Computed values

[HSE06 hybrid DFT] FeZn13 (C2/m): density of states within about 0.4 eV of the Fermi level = 0.208 states/eV per atom
[HSE06+D3(BJ)] NbW3Se6Te2 (P-6m2): density of states within about 0.4 eV of the Fermi level = 0.214 states/eV per atom
[DFT (PBEsol)] HfMo6P4 (P-6m2): density of states within about 0.4 eV of the Fermi level = 0.664 states/eV per atom, shear modulus (Hill average) = 74.50 GPa, Young's modulus (Hill average) = 203.2 GPa, elastic constant C11 = 348.2 GPa, elastic constant C12 = 265.2 GPa, elastic constant C13 = 170.9 GPa
[MS-PBEl] Sn4Zn4Se7Te (P3m1), on the lattice of Hg4Zn4Se7Te: density of states within about 0.4 eV of the Fermi level = 0.140 states/eV per atom
[r2SCAN meta-GGA] ZrTaV4 (Cm): density of states within about 0.4 eV of the Fermi level = 1.501 states/eV per atom, energy relative to the Pmma order = 3.558 meV/atom
[vdW-DF2] Fe2Mo (P63/mmc), +1.5% (11-20) biaxial strain (remark: doubtful): density of states within about 0.4 eV of the Fermi level = 1.141 states/eV per atom, spin polarisation near the Fermi level = 12.48 %, largest spin moment on one atom = 1.274 μB
[HSE12] Mo2FePt9 (P4/mmm), in the Cr2FePt9 lattice: density of states within about 0.4 eV of the Fermi level = 0.386 states/eV per atom, spin polarisation near the Fermi level = 17.30 %, largest spin moment on one atom = 3.972 μB
[r²SCAN+rVV10] Si6C5Sn (P3m1), at p = 0.5 GPa: density of states within about 0.4 eV of the Fermi level = 0.223 states/eV per atom
[HSE12s] VAg4 (C2/m): density of states within about 0.4 eV of the Fermi level = 0.292 states/eV per atom, largest spin moment on one atom = 2.732 μB
[DFT (PBEsol)] CsUAuTe3 (Cmcm): density of states within about 0.4 eV of the Fermi level = 1.059 states/eV per atom, spin polarisation near the Fermi level = 98.96 %
[MS-B86bl] BaOsFeO6 (P-31m): density of states within about 0.4 eV of the Fermi level = 0.394 states/eV per atom, spin polarisation near the Fermi level = -26.60 %, largest spin moment on one atom = 2.195 μB
[optB88-vdW] C18H12AgS12 (P-1): density of states within about 0.4 eV of the Fermi level = 0.137 states/eV per atom
[HSE12] Nb4WCr3N4 (Amm2): density of states within about 0.4 eV of the Fermi level = 0.256 states/eV per atom
[DFT (PBEsol)] PdSn (Pnma): density of states within about 0.4 eV of the Fermi level = 0.258 states/eV per atom
[DFT (PBEsol)] MnFe3N4 (Pmm2) (remark: doubtful: the average over energy may be far from the value at the Fermi level itself, and can even change the other way): density of states within about 0.4 eV of the Fermi level = 0.749 states/eV per atom
[HSE06 hybrid DFT] Ti2ZrMoSe8 (C2/m), +3% biaxial strain in the (100) plane, other dimensions held: density of states within about 0.4 eV of the Fermi level = 0.190 states/eV per atom, spin polarisation near the Fermi level = 65.69 %, largest spin moment on one atom = 1.826 μB
[HSE06 hybrid DFT] LuPdAl (Pnma), +3% uniaxial strain along [001]: density of states within about 0.4 eV of the Fermi level = 0.351 states/eV per atom, energy relative to the unstrained cell = 3.852 meV/atom, uniaxial stress, positive in tension = 2.171 GPa
[r2SCAN meta-GGA] TiAlMo12 (P2/m), at p = 6 GPa: density of states within about 0.4 eV of the Fermi level = 0.584 states/eV per atom
[BLYP] Hf8Ru3Au (P4/mmm): density of states within about 0.4 eV of the Fermi level = 0.815 states/eV per atom
[r²SCAN+rVV10] Ru4Cu5Al3 (P3m1): density of states within about 0.4 eV of the Fermi level = 0.627 states/eV per atom
[DFT (PBEsol)] chromium ditelluride (C2/m), parallel spin configuration: density of states within about 0.4 eV of the Fermi level = 0.514 states/eV per atom, spin polarisation near the Fermi level = 50.51 %, largest spin moment on one atom = 2.639 μB
[vdW-DF2] YNi4B (P6/mmm), at p = 2.5 GPa: density of states within about 0.4 eV of the Fermi level = 0.551 states/eV per atom
[r2SCAN meta-GGA] LaY3Ag4O4 (I4mm), (100) in-plane biaxial strain of +2%, no out-of-plane cell relaxation: density of states within about 0.4 eV of the Fermi level = 0.222 states/eV per atom, energy relative to the unstrained cell = 7.464 meV/atom, mean in-plane stress, positive in tension = 3.163 GPa
[AM05] MoNbCN (P4/mmm): density of states within about 0.4 eV of the Fermi level = 0.575 states/eV per atom
[r2SCAN meta-GGA] Ni5Ag3In4 (P3m1), +3% uniaxial strain along [11-20]: density of states within about 0.4 eV of the Fermi level = 0.583 states/eV per atom, uniaxial stress, positive in tension = 1.148 GPa
[DFT (PBEsol)] Li3MgV2Pd18 (I4mm): density of states within about 0.4 eV of the Fermi level = 0.942 states/eV per atom, largest spin moment on one atom = 0.363 μB
[r2SCAN meta-GGA] Pt2Ni (Immm), AFM, alternating (001) planes: density of states within about 0.4 eV of the Fermi level = 1.228 states/eV per atom, largest spin moment on one atom = 0.929 μB, energy relative to the ferromagnetic start = 43.50 meV per Ni atom
[r2SCAN meta-GGA] Sc3Ti5N8 (R-3m): density of states within about 0.4 eV of the Fermi level = 0.353 states/eV per atom
[HSE06 hybrid DFT] Cu2ZnGaTe4 (Ama2): density of states within about 0.4 eV of the Fermi level = 0.274 states/eV per atom
[HSE06 hybrid DFT] Ni3GeSe4 (Pmm2): density of states within about 0.4 eV of the Fermi level = 0.574 states/eV per atom
[r2SCAN meta-GGA] V11Mn (Immm): density of states within about 0.4 eV of the Fermi level = 1.392 states/eV per atom
[r2SCAN meta-GGA] InMn4NiSe8 (F-43m) (remark: doubtful): density of states within about 0.4 eV of the Fermi level = 0.380 states/eV per atom, spin polarisation near the Fermi level = 96.71 %, shear modulus (Hill average) = 20.98 GPa, Young's modulus (Hill average) = 56.92 GPa, elastic constant C11 = 81.85 GPa, elastic constant C12 = 58.23 GPa